formula, case, theory, remark, N_contacts/A for Hf(film)–Mo(electrode) [per nm²], smallest interatomic separation between film-side Hf and electrode-side Mo [Å], mean contact distance between the film's hafnium and the electrode's molybdenum atoms [Å]
short-circuited Mo(110)/wurtzite Al₀.₆₇Sc₀.₃₃N(0001)/Mo(110) capacitor, "8 cation planes thick, ordered alloy with zigzag chains of the rarer cation, bcc Mo strained to fit the film, abrupt single-domain model, with Hf in place of all the outermost cations at its top interface, polarized toward the top interface, at the interface that the polarization points toward", r2SCAN+rVV10, not checked against measurements, 42.2, 2.71, 3.27